{"formula": "Ga2TeSe", "case": "ultrathin sheet", "xc": "PBEsol+D3(BJ)", "remark": "doubtful", "valence band maximum below the vacuum level [eV]": 5.0}
{"formula": "TiSiO4(1 0 0) surface", "sg": "Pmn21", "case": "film thickness 5.7 Å", "xc": "PBE", "valence band maximum below the vacuum level [eV]": 7.4}